Computed values

| Compound | Space group | Theory | Remark | Heat of formation [eV per atom] |
|---|---|---|---|---|
| TiIrAl3 | P3m1 | r²SCAN | - | -0.55 |
| HfRe | Pm-3m | RPA@r²SCAN | - | -0.30 |
| TiHfN2 | #166 | LDA | - | -2.18 |
| SrYZn2Ga2 | #164 | TM | doubtful: it includes the strain energy of another functional's geometry | -0.50 |
| Sn3Pb5O12 | #1 | r²SCAN | - | -1.35 |
| Be3Zn3S4Te2 | P3m1 | WC | doubtful: it includes the strain energy of another functional's geometry | -0.68 |
| TaWSe2Te2 | #156 | LDA | doubtful: it includes the strain energy of another functional's geometry | -0.44 |
| CrB4 | #58 | PBEsol | - | -0.35 |
| HgZn7S7Se | #156 | PET-OMAD-S (machine-learned potential) | - | -0.72 |
| ScInAl2N4 | #8 | PBEsol | - | -1.03 |
| InGa5Sb6 | #115 | PBEsol | - | -0.10 |
| ZrZn3 | #194 | BLYP | doubtful: it includes the strain energy of another functional's geometry | -0.29 |
| CaMgSe2 | #63 | PET-OMAD-S+D3(BJ) (machine-learned potential) | - | -1.59 |
| Y2ScGaN4 | #47 | r²SCAN+SOC | - | -1.39 |
| Pt4SeS3 | I-42m | PBEsol | - | -0.40 |
| Na3VS3Se | #160 | HSE06 | - | -1.11 |
| Ca3MgRh4N4 | #139 | r²SCAN | - | -0.59 |
| Zn2SeCl2 | #164 | SevenNet-0+D3(BJ) (machine-learned potential) | - | -0.93 |
| HfVS4 | #10 | HSE06+D3(BJ) | - | -1.45 |
| Hf3ZrSn2 | P-4m2 | PBEsol | - | -0.38 |
| SrSnN | #129 | r²SCAN+rVV10 | - | -0.66 |
| V3CuN | #221 | HSE06 | - | -0.49 |
| Ga2Te2Se | #109 | HSE06 | - | -0.48 |
| Pt2AgB | #160 | AM05 | - | -0.10 |
| CsRbLiInH6 | #156 | r²SCAN+SOC | - | -0.20 |
| Zn2HgTe3 | I212121 | mBEEF | doubtful: it includes the strain energy of another functional's geometry | -0.26 |
| Ba2LuVO6 | #225 | vdW-DF-C09 | doubtful: it includes the strain energy of another functional's geometry | -3.31 |
| PtAuZn | I4mm | r²SCAN-L | - | -0.28 |
| Ta2WSiC4 | #156 | LDA | doubtful: it includes the strain energy of another functional's geometry | 0.20 |
| Ca2NiPtN | P4/mmm | PET-OMat-S (machine-learned potential) | - | -0.73 |
| ZrGeO4 | #141 | MACE-MPA-0 (machine-learned potential) | - | -2.67 |
| ZrPd2Cu | #139 | MACE-MPA-0 (machine-learned potential) | - | -0.61 |